LDA predicts that wurtzite AlN alloyed with Li and Si at 12.5% and 25% of the cation sites, respectively (cell and ions relaxed to zero stress, single Al₃₀Si₁₂Li₆N₄₈ SQS cell) (remark: not checked against measurements) has a lattice constant a of 3.056 Å and a lattice constant c of 4.893 Å.